CrPCl, sheet, bilayer, parallel stacking, P over Cl by vdW-DF-C09 => net spin moment 0.67 μ_B/atom
orthorhombic In₆PNAs₄ (Pmm2, No. 25), superlattice with 1/1 periodicity by PBE+D3 => bulk elastic modulus 59 GPa
HfZrS2Se2 (P3m1), 1 + 1 superlattice by PBE+D3(BJ) => shear modulus (VRH average) 27.25 GPa, VRH Young's modulus 66.08 GPa, stiffness matrix element C11 129.0 GPa, stiffness matrix element C12 25.56 GPa, stiffness matrix element C13 9.13 GPa, stiffness matrix element C33 45.92 GPa
CrFeN2 (P3m1) by PBE => calculated bandgap energy 0.00 eV